CsIF (I4/mmm) by r2SCAN => density ρ 4.39 g/cm3, cohesive energy 2.84 eV per atom
WVCsO$_6$ (P4$_1$) by r2SCAN => density ρ 5.78 g/cm3, formation energy ΔE$_{cp}$ relative to the most competing phases -2 meV per atom, cohesive energy 5.85 eV per atom
SrCrO3 (P4/mmm) by r2SCAN+rVV10 => density ρ 5.67 g/cm3, formation energy ΔE$_{cp}$ relative to the most competing phases -14 meV per atom, cohesive energy 5.60 eV per atom
Tl3In2F7 (P1) by optB86b-vdW => density ρ 6.82 g/cm3